First-principles data

Compound & Space group & Method & Result \\
\hline
YPt₄GaAl₂ & R3̄m, rhombohedral & DFT-r2SCAN & average QTAIM charge of Y 1.88 e; average QTAIM charge of Pt -1.72 e; average QTAIM charge of Ga 0.91 e; average QTAIM charge of Al 2.05 e \\
gamma-lithium iron(III) oxide & - & r2SCAN+U & average QTAIM charge of Li 0.90 e; average QTAIM charge of Fe 1.89 e; average QTAIM charge of O -1.39 e \\
C₁₂H₁₂N₄O₈P₂Zn₂ & P2₁/c, monoclinic & r2SCAN+rVV10 & average QTAIM charge of Zn 1.36 e; average QTAIM charge of C 0.37 e; average QTAIM charge of P 3.87 e; average QTAIM charge of O -1.50 e; average QTAIM charge of N -1.35 e; average QTAIM charge of H 0.22 e \\
Yb₄Ni₁₃C₄ & Cmmm, orthorhombic & DFT-r2SCAN & average QTAIM charge of Yb 1.49 e; average QTAIM charge of Ni -0.16 e; average QTAIM charge of C -0.97 e \\